Simulation summary

Within LAK, O₈Ru₂TaV (#35) (remark: doubtful: it includes the strain energy of another functional's geometry) is found to have a ΔEf of -2.19 eV/atom.
Within GGA-PBEsol, Al₃As₂Sb (#119) is found to have a ΔEf of -0.30 eV/atom.
Within RPBE, Ge₄O₈SnW (#10) (remark: doubtful: it includes the strain energy of another functional's geometry) is found to have a ΔEf of -1.13 eV/atom.
Within SevenNet-0 (machine-learned potential), Ge₂O₅SnZn (#156) (remark: doubtful: it includes the strain energy of another functional's geometry) is found to have a ΔEf of -1.18 eV/atom.